When a Zn atom (bonded to 4 O and 1 H; to 5 O without the defect; 1.76 Å from the defect) at an O vacancy holding one H (charge -1; as H on metal; the missing O was bonded to 1 In, 1 Ga and 1 Zn; nearest metals In at 1.7 Å, Ga at 1.8 Å, Zn at 2.1 Å, Zn at 2.8 Å and Ga at 3.1 Å) in amorphous InGaZnO4 (cooled at 3 K/ps) is calculated with HSE06 on r²SCAN geometries (remark: such values missed their lab check; a learned potential made the glass; metals trap two of the electrons, and in HSE06 such forms are almost never as stable as charge +1), the quadrupole coupling C_Q of ⁶⁷Zn is 23.4 MHz.